DFT results

Compound  Symmetry  Theory  Result
AuMg3Zn2  Amm2  PBEsol+D3(BJ)  N(E) within ~0.2 eV of EF 0.228 states/eV per atom
Mo2HfN  Cmmm  r²SCAN  N(E) within ~0.2 eV of EF 0.721 states/eV per atom; Fermi-surface average of vF 3.720 10⁵ m/s; Drude plasma energy ħω_p averaged over directions 5.174 eV; direction-averaged ρλ 8.858 10⁻¹⁶ Ω m²
Ta3In  P4/mmm  SOGGA  N(E) within ~0.2 eV of EF 0.535 states/eV per atom; Fermi-surface average of vF 3.903 10⁵ m/s; shear modulus (VRH average) 84.31 GPa; E_VRH 218.0 GPa; C11 262.5 GPa; C12 157.3 GPa
Ti6Cd2Cu  Fmmm  GGA-PBEsol  N(E) within ~0.2 eV of EF 0.833 states/eV per atom